Computed values

We ran r²SCAN+rVV10//rev-vdW-DF2 on adsorbed Al(C$_2$H$_5$) on the Al-terminated ZrAl$_3$(110) slab in the D0₂₃ structure (remark: the same calculation in rev-vdW-DF2 missed its lab check) and found that its E$_f$ [reference phases: Al(s), CH$_4$(g), H$_2$(g)] is 0.93 eV.
We ran PBEsol (partly with r²SCAN force constants) + T-matrix on phosphorus on the beryllium site in wurtzite BeO (defect charge of +3) (remark: not checked against measurements; the defect's scattering is probably a little low; a charged defect's resonance can depend on the cell's size; from a small supercell, whose images affect the defect strongly; the force constants are rough) and found that its lowest phonon resonance frequency (sharp or broad resonance) in the scattering phase shifts is 8.0 THz.
When a pair made of zirconium on the lanthanum site and silicon on the lanthanum site in A-La$_2$O$_3$ (charge +1, spin 1/2, about Cs symmetry, nucleus: La with 7 O at 2.37 to 2.72 Å, 5.76 Å from the atom with the most spin, mean of 2 alike) is calculated with HSE06 (remark: this charge is never the stable one), the net spin within the atom's Voronoi cell is 0.001 electrons.
When an O atom (bonded to C and Ti, and to Ti of the surface; one of 2 alike) of intact adsorbed Ti(OiPr)4 on bare C54-TiSi2(001) (coverage 0.64 per nm²) is calculated with RPBE ΔSCF on r²SCAN+rVV10 geometries (remark: its lab check passed, but had no case like this; the thin slab distorts; the surface is metastable, as it has a lower form), the O 1s BE (vs. E$_F$, one-point calibration to experiment) is 531.25 eV.
We ran HSE06 ΔSCF on an O atom (bonded to 2 Si at 1.62 to 1.64 Å with an angle of 132°; 3.1 Å from the defect's centre; 2.9 Å into the amorphous SiO2 from the interface) at an O vacancy (charge 0; 0.2 Å into the Si0.5Ge0.5 from the interface) in a stack of SiO2 on Si0.5Ge0.5(001) strained to Si (remark: atoms' shifts narrowly missed their lab check; one small model of the interface; the alloy is an ordered stand-in) and found that its XPS binding-energy shift of O 1s from the same atom's defect-free value is 0.05 eV.
When cleavage of hydrogen from surface-bound CH$_3$CHCH$_2$N(CH$_3$)CH$_3$, with CH$_3$N(CH$_3$)CH$_2$CHCH$_2$ and H both staying adsorbed, on Ni$_2$Al$_3$(10-11) terminated by aluminum is calculated with r²SCAN+rVV10//rev-vdW-DF2 (remark: the same calculation in rev-vdW-DF2 missed its lab check; the barrier may be too low, as DFT didn't follow the whole path), the energy barrier for the surface reaction from the adsorbed initial state is 1.62 eV.
We ran r2SCAN on near-interface In vacancy in Al$_2$O$_3$/In$_{0.5}$Ga$_{0.5}$As(110) (In$_{0.5}$Ga$_{0.5}$As side of interface 2, 2.6 Å in, lower In$_{0.5}$Ga$_{0.5}$As (110) face against Al$_2$O$_3$, 4 As first neighbours) (remark: one site in one model; the defect moves or rebonds away from this site; includes a wider rearrangement of the stack; not converged with the cell's size; an unsure charge correction; the same calculation in HSE06 missed its lab check) and found that its disproportionation energy U_eff for 2 D^q → D^(q+1) + D^(q−1), q = 0 is -1.83 eV.
We ran harmonic transition-state theory on RPBE//rev-vdW-DF2 on the reaction SiHCl3* → SiCl3* + H* on Si-terminated ZrSi2(021) (axes c < a < b) (remark: the reactant is unbound in this method, so this means little) and found that its log10 k$_{fwd}$ (s⁻¹) at 200 °C is 8.1, its log10 k$_{fwd}$ (s⁻¹) at 300 °C is 8.8 and its log10 k$_{fwd}$ (s⁻¹) at 400 °C is 9.3.
We ran LAK on r²SCAN geometries on an In atom (bonded to 5 O at 2.05 to 2.26 Å) in amorphous In-Ga-Zn-O (In:Ga:Zn = 2:1:3) (sample 6, generated by quenching, no defect introduced) (remark: such values missed their lab check, which had only other elements; a learned potential made the glass) and found that its ¹¹⁵In quadrupole coupling C_Q (eQV_zz/h) is -368 MHz.
We ran PBEsol + Kubo-Greenwood on Si randomly substituted for Fe in FeSi$_2$ in #123 (defect concentration 19% on the Fe sublattice, 6.2 per 100 sites overall, FM starting configuration, frozen lattice, orientationally averaged) (remark: the true value may be far higher, owing to localization; the host has few or slow carriers, so it may be off severalfold; a cell changed shape, which a film might not allow) and found that its residual electrical resistivity of the up-spin subband alone (initial moments taken as spin up) is 510 μΩ cm and its residual resistivity ρ_↓ of the spin channel antiparallel to the initial magnetic moments is 610 μΩ cm.
When a top Ga atom (originally bonded to 6 F) carrying 3 hfac (the surface has 3 F fewer) on GaF$_3$ (01-12) facet at its site of sixfold coordination (surface unit cell of 2.01 nm²) is calculated with r²SCAN+rVV10 (remark: a state may be metastable), the Bader charge on Ga is 2.13 e, the net Bader charge of all ligands is -1.97 e, the outward relaxation of the Ga atom is 3.43 angstrom, the shortest Ga-surface bond distance, d$_{min}$ is 1.94 angstrom and the number of surface atoms still bonded to the Ga atom is 1.
When the reaction Zn(C2H5)2(g) → ZnC2H5* + C2H5* (dissociative adsorption; ZnC2H5 goes to the As atom and C2H5 to the Ga atom) at a threefold atom at the trench's edge and the dimer atom that it bears (bare Ga and bare As) on clean GaAs(001)-β2(2×4) (2.55 nm² cell) is calculated with RPBE//r²SCAN+rVV10 (remark: not checked against measurements), the adsorption energy prior to reaction, negative for binding is 0.35 eV and the overall reaction energy, from the separated reactants to the product is -0.64 eV.
When Si-O hydrolysis of SiF$_3$-OSn(OH)$_3$(aq) by H2O (Sn silicate cluster) (associative reaction in pure water with 3 more waters included explicitly) is calculated with r²SCAN-D4/SMD//B3LYP-D4 (remark: this method missed its lab check; the metal has fewer neighbors than in many solids, so may react far more easily than its film; the metal may hold too few waters; forms with a further bridge, which can be much lower, were left out), the Gibbs free energy barrier at 25 °C (largest rise from the reactants or any preceding minimum) is 33.4 kJ mol⁻¹ and the log10 of the pseudo-first-order Eyring rate constant per bond in s⁻¹ at 25 °C in pure water is 6.9.
When the transition state of hydrogen in-diffusion at the aluminum-terminated Al$_3$Ti(110) surface (Γ_H = 10.0 nm⁻² (7 atoms per cell), only the most weakly bound adatom displaced, between the most stable site 0–2.15 Å deep and the most stable site 2.15–5 Å deep) is calculated with rev-vdW-DF2, the max. host atom displacement (combined effect of all H in the cell) is 0.33 angstrom and the host deformation energy E$_{def}$ (per cell, all H atoms combined) is 0.74 eV.
When a pair made of zirconium on the hafnium site and titanium on the hafnium site in ferroelectric orthorhombic HfO$_2$ (charge -2, spin 1, about C1 symmetry, nucleus: Zr with 7 O at 2.03 to 2.35 Å, part of the defect, 3.67 Å from the atom with the most spin) is calculated with HSE06 (remark: hardly checked against measurements for such a metal; the isotropic part is numerically unsure by about 3 MHz; the electron may be partly the host's own; the isotropic part lacks core polarization), the isotropic hyperfine parameter a for zirconium-91 is 1.29 MHz.
When Ni_Pt at the (111) intrinsic stacking fault in Pt in #225 is calculated with PBEsol on r²SCAN geometries (remark: not checked against measurements), the segregation energy at the site closest to the fault plane (negative = bound) is 0.056 eV and the segregation energy at the lowest-energy site near the fault (negative = bound) is -0.007 eV.